First-principles data

Ni₃VO₅ (space group P6₃/mmc) / r²SCAN+U / crystallographic density D_x 5.84 g/cm³ / ΔE vs. competing phases 150 meV atom⁻¹ / N(E_F) 0.10 per eV per atom
Ca₃N₂ (calcium nitride) (space group I4/m) / r2SCAN / compression modulus 26 GPa
CdFe₂Te₄ (space group P2₁) / r2SCAN / formation energy per atom -0.15 eV per atom
TiPt₃Sb₅ (space group P1) / r²SCAN+rVV10 / crystallographic density D_x 10.47 g/cm³ / ΔE vs. competing phases 121 meV atom⁻¹ / cohesive energy E_c 4.66 eV per atom / N(E_F) 0.12 per eV per atom